DFT results

| Crystal | Symmetry | experimental value | Theory | Result |
|---|---|---|---|---|
| RbAg5Te3 | P4/mmm | - | r²SCAN+rVV10 | D_calc 7.26 g/cc; formation energy with respect to competing phases 16 meV atom⁻¹; crystal binding energy relative to isolated atoms 3.00 eV per atom; N(EF) 0.08 per eV per atom |
| LiCo2CrS4 | R-3m | - | r²SCAN | D_calc 3.73 g/cc; crystal binding energy relative to isolated atoms 4.15 eV per atom |
| PbAuO2 | P-1 | - | r²SCAN | D_calc 10.45 g/cc; crystal binding energy relative to isolated atoms 3.70 eV per atom |
| CaBi2S3Br2 | R-3m | - | r²SCAN+rVV10 | D_calc 5.24 g/cc; formation energy with respect to competing phases 28 meV atom⁻¹; crystal binding energy relative to isolated atoms 3.55 eV per atom |
| RbTlO | C2/m | - | r²SCAN+rVV10 | D_calc 6.82 g/cc; formation energy with respect to competing phases -104 meV atom⁻¹; crystal binding energy relative to isolated atoms 3.12 eV per atom |
| Tl2CdSnSe4 | I-42m | density 7.144 g/cm³ (α, tetragonal, from X-ray lattice parameters) | r²SCAN+rVV10 | D_calc 7.12 g/cc; formation energy with respect to competing phases -20 meV atom⁻¹; crystal binding energy relative to isolated atoms 3.10 eV per atom |
| MnRuP | P4/nmm | - | r²SCAN | D_calc 7.11 g/cc; formation energy with respect to competing phases 85 meV atom⁻¹; crystal binding energy relative to isolated atoms 4.88 eV per atom; N(EF) 0.41 per eV per atom |
| V5O6 | P-1 | - | r²SCAN+U | D_calc 5.14 g/cc; formation energy with respect to competing phases -7 meV atom⁻¹ |